Calculated properties

the reaction BHN(C(CH3)(NCH3))(CH3)* → Me-amd* + BH* on Ir(111), Me-amd: N,N'-dimethylacetamidinate
functional: optB88-vdW//rev-vdW-DF2
remark: the same calculation in rev-vdW-DF2 missed its lab check
reaction barrier measured from the adsorbed reactant: 0.43 eV